DFT results

amorphous Si3N4 with 4.3 NH2 and 4.3 NH per nm², reaction [CHO2]* + Hf(NMe2)4 → NMe2* + [CHO2]Hf(NMe2)3 (Hf(NMe2)4 = tetrakis(dimethylamido)hafnium) at a full inhibitor layer of HCOOH (bound by HCOOH + NH2* → CHO2* + NH3; 4.3 per nm²), 1.16 nm² cell by r2SCAN+rVV10 (remark: not checked against measurements; its edge-sharing tetrahedra may be unusually reactive; one patch of a glass that a learned potential made; other bonds change too; the slab has a lower form) → reaction energy (from the separated reactants to the adsorbed products) -2.14 eV, reaction energy (from the separated reactants to the separated products) -0.54 eV
pristine (100) surface of TiN, reaction [C4H9S]* + Mo(MeCp)(CO)2(NO) → [C4H9S]Mo(MeCp)(CO)(NO)* + CO (Mo(MeCp)(CO)2(NO) = dicarbonyl(methylcyclopentadienyl)(nitrosyl)molybdenum) at a full inhibitor layer of butanethiol (bound by BuSH → C4H9S* + ½ H2; 5.6 per nm²), less one molecule per cell,, 1.78 nm² supercell by optB88-vdW//r2SCAN+rVV10 (remark: not checked against measurements; other bonds change too; the reference layer relaxed to a lower form) → reaction energy (from the separated reactants to the adsorbed products) 0.58 eV, reaction energy (from the separated reactants to the separated products) 0.76 eV
reaction Ru(dmpd)* + H* → Ru* + Hdmpd* on Ru(10-15), Hdmpd: 2,4-dimethyl-1,3-pentadiene, dmpd: 2,4-dimethylpentadienyl by rev-vdW-DF2 (remark: this method puts whole depositions too far uphill) → reaction energy (each species adsorbed separately) 0.39 eV
detachment of NH₃ from surface-bound Hf(NH₃), with both NH₃ and Hf staying adsorbed, on Hf/N-terminated HfN(100) by r2SCAN+rVV10//rev-vdW-DF2 (remark: this method puts whole depositions too far uphill; the program warned about an electronic state) → reaction energy (each species adsorbed separately) 0.08 eV